With RPA@r2SCAN, we obtain for SrBrCl (space group F-43m) an energy of mixing ΔE_mix (reference states: SrCl2 and SrBr2, both in space group Fm-3m) of 14.16 meV atom⁻¹.